Simulation summary

PtHgO2 (C2/m) by r2SCAN+D4 -> ρ_calc 12.01 g/cm^3, E_hull (compound itself excluded from the hull) 150 meV atom⁻¹
NbTcTe (F-43m) by r²SCAN -> ρ_calc 8.86 g/cm^3, E_hull (compound itself excluded from the hull) 174 meV atom⁻¹, atomisation energy per atom 5.24 eV per atom
PaSiTe (I4/mmm) by r2SCAN+rVV10 -> ρ_calc 8.89 g/cm^3, atomisation energy per atom 5.52 eV per atom, D(EF) 0.73 per eV per atom
La2O8I2 (Pc) by r2SCAN+rVV10 -> ρ_calc 6.05 g/cm^3, E_hull (compound itself excluded from the hull) 56 meV atom⁻¹, atomisation energy per atom 4.72 eV per atom